Calculated properties

With PBE, we obtain for WTa (Cmmm) a ρ_calc of 17.79 g/cm³, a mean nearest-neighbour (NN) spacing of 2.790 Å, an a of 3.240 Å, a unit-cell parameter b of 4.625 Å, a unit cell dimension c of 4.544 Å and an avg. NN distance at the Ta site (8 neighbors) of 2.807 Å. With rev-vdW-DF2, we obtain for WTiSeTe3 (P3m1) a ρ_calc of 7.660 g/cm³, a mean nearest-neighbour (NN) spacing of 2.687 Å, an a of 3.567 Å, a unit cell dimension c of 13.65 Å and an avg. NN distance at the Ti site (6 neighbors) of 2.676 Å.